DFT results

Q: What does r2SCAN+rVV10 give for the band of the antisymmetric N-C stretch of CH3 bonded to N (mixed with the rock of CH3 bonded to N; 3 modes per cell) at the reacting site after the step O-H* + Mo(NMe2)4 → O-Mo(NMe2)3* + HNMe2 on (101)-oriented alpha-cristobalite SiO2 with 4.9 Q3 Si-OH surface sites per nm² (A_cell = 1.6 nm²) (remark: the product may have lower forms)?
A: The mean internuclear distance r of the bonds taking part in the stretch is 1.458 Å, the axial component of the bond's Cartesian interatomic force constant is 18.4 eV/Å² and the contribution of the assigned motion to the band is 67 %.

Task: estimate the r2SCAN+rVV10 result for the band of the Co-C stretch of CH bonded to two C and Co (mixed with the skeletal bend at CH bonded to two C and Co; one mode per cell) at the reacting site after the step CoCp(CO)2 → Co(C5H5)(CO)* + CO* on bare Ru(0001) (1.0 nm² cell) (remark: the product may have lower forms).
Answer: mean internuclear distance r of the bonds taking part in the stretch 2.079 Å, axial component of the bond's Cartesian interatomic force constant 5.0 eV/Å² and contribution of the assigned motion to the band 62 %

Q: What does r2SCAN+rVV10 give for the band of the O-H stretch of hydrogen-bonded OH bonded to two Hf (the higher in wavenumber of 2 such; one mode per cell) at the reacting site after the step O-HfCl3* + H2O → O-HfCl2(OH)* + HCl (earlier: HfCl4 binds at O-H and loses Cl as HCl) on amorphous HfO2 with 6.7 OH per nm² (1.2 nm² cell) (remark: one small patch, and a learned potential made the glass; the product may have lower forms)?
A: The mean internuclear distance r of the bonds taking part in the stretch is 0.973 Å, the axial component of the bond's Cartesian interatomic force constant is 44.2 eV/Å² and the d(H···O) is 2.05 Å.

Q: What does r2SCAN+rVV10 give for the band of the N-H stretch of hydrogen-bonded NH2 bonded to Hf and Si (the lower in wavenumber of 2 such; one mode per cell) at the reacting site before the step N-H* + N-Hf(NH2)3* → (N)2Hf(NH2)2* + NH3 (earlier: HfCl4 binds at N-H and loses Cl as HCl, then NH3 replaces the grafted group's Cl with NH2, releasing HCl (three times)) on β-Si3N4(0001) with 6.0 NH2 and 6.0 NH per nm² (1.5 nm² cell)?
A: The mean internuclear distance r of the bonds taking part in the stretch is 1.030 Å, the axial component of the bond's Cartesian interatomic force constant is 34.6 eV/Å² and the d(H···N) is 2.08 Å.